Calculated properties

gaseous NiCl2(NCMe), name: (acetonitrile)dichloronickel by ωB97M-V//ωB97X-D3(BJ) -> multiplicity of the most stable spin state 3
gaseous Ir(C2H4)(CO)⁻, anion of: carbonyl(ethylene)iridium by ωB97M-V//ωB97X-D3(BJ) -> multiplicity of the most stable spin state 1
gaseous Co(acac)3⁺, cation of: tris(acetylacetonato)cobalt by ωB97M-V//ωB97X-D3(BJ) -> multiplicity of the most stable spin state 2
gaseous CoMe(CO)4⁺, cation of: tetracarbonyl(methyl)cobalt by ωB97M-V//ωB97X-D3(BJ) -> multiplicity of the most stable spin state 2
gaseous W(CO)3 by ωB97M-V//PBE0-D3(BJ) -> multiplicity (2S + 1) of the ground state 1
gaseous MoOCl(OiPr)⁻, anion of: chloro(isopropoxo)oxomolybdenum by ωB97M-V//ωB97X-D3(BJ) -> multiplicity of the most stable spin state 2
gaseous Ta(O)H2⁺, cation of: dihydridooxotantalum by ωB97M-V//ωB97X-D3(BJ) -> multiplicity of the most stable spin state 1
gaseous Fe(C4H6)⁺, cation of: (butadiene)iron by ωB97M-V//ωB97X-D3(BJ) -> multiplicity of the most stable spin state 4